First-principles data

HSE06 gives the La₆In₂N (1 1 1) surface (Fm3̄m) (film thickness 5.8 Å) an E_vac − E_F of 2.94 eV. SCAN gives a freestanding sheet of Li₂PdI₆ (P3̄1m) (1-layer) an ionization potential of 6.38 eV.